DFT results

When a vacancy on the N sublattice neighboring H at an interstitial site in cubic BN (space group F-43m) (charge state 0) is calculated with r2SCAN meta-GGA, the Bader charge of B (one atom 1.4 Å from the defect's centre) is 2.05 e, the Bader charge of B (mean over 3 atoms 1.8 Å from the defect's centre) is 1.78 e, the Bader charge of N (mean over 3 atoms 2.4 Å from the defect's centre) is -2.20 e, the Bader charge of N (mean over 6 atoms 2.5 Å from the defect's centre) is -2.19 e, the Bader charge of N (mean over 2 atoms 2.9 Å from the defect's centre) is -2.24 e and the Bader charge of B (mean over 3 atoms 3.7 Å from the defect's centre) is 2.20 e.

We ran r2SCAN (VASP) on boron occupying the silicon site at a fault with the (4,1) stacking sequence on the (0001) plane of hexagonal SiC (space group P6_3mc) (4H polytype, Zhdanov notation read towards the Si face, charge state -1) and found that its Bader charge of B (on the site nearest the fault plane) is 1.8 e, its shortest B-C distance (on the site nearest the fault plane) is 1.764 Å, its displacement of B off its site (on the site nearest the fault plane) is 0.00 Å, its Bader charge of B (far from the fault) is 1.8 e, its shortest B-C distance (far from the fault) is 1.765 Å and its displacement of B off its site (far from the fault) is 0.00 Å.

We ran r2SCAN meta-GGA on B migration by the interstitial mechanism in TiN (space group Fm-3m) (at the highest saddle for diffusion in three dimensions, B next to 2 N) and found that its Bader charge of B is 1.50 e and its Bader volume of B is 3.1 Å³.

When a B atom (in B2H5; bonded to 3 H and B, and to O of the surface) of the adsorbed product of the step O-H* + B2H6 → O-B2H5* + H2 on α-cristobalite SiO2(101) with 4.9 single silanols per nm² (coverage 0.61 per nm²) is calculated with r2SCAN on r2SCAN+rVV10 geometries (remark: the product may have lower forms), the Bader charge of B (ground state) is 2.04 e, the Bader charge of B (with the core hole, counting its charge) is 0.71 e and the adsorbate's gain of Bader electrons with the core hole (which overstates the charge transfer) is 0.42.

We ran r2SCAN meta-GGA on B at an interstitial site in hexagonal Ru (space group P6_3/mmc) (most stable position, B coordination: 6 Ru) and found that its Bader charge of B is -0.05 e and its Bader volume of B is 5.6 Å³.

We ran r2SCAN on r2SCAN+rVV10 geometries on a B atom (bonded to 3 Br, and to O of the surface) of intact adsorbed BBr3 on hydroxylated alpha-phase Al2O3 (0001) with 15.3 × 10¹⁴ bridging OH groups per cm² (adsorbate coverage of 0.73 per nm²) (remark: a bond of the surface opens) and found that its Bader charge of B (ground state) is 1.81 e, its Bader charge of B (with the core hole, counting its charge) is 0.62 e and its adsorbate's gain of Bader electrons with the core hole (which overstates the charge transfer) is 0.43.

We ran r2SCAN on r2SCAN+rVV10 geometries on a B atom (in BH2; bonded to 2 H, and to 4 Mo of the surface) of the adsorbed product of the step BH3 → BH2* + H* on clean Mo(110) surface (adsorbate coverage of 0.89 per nm²) (remark: the product may have lower forms) and found that its Bader charge of B (ground state) is 0.40 e, its Bader charge of B (with the core hole, counting its charge) is -0.91 e and its adsorbate's gain of Bader electrons with the core hole (which overstates the charge transfer) is 1.10.